DFT results

r2SCAN gives a (001)-oriented surface of TaNbGe in Pnma (t_film = 4.2 Å) an E_surf of 2.27 J m-2.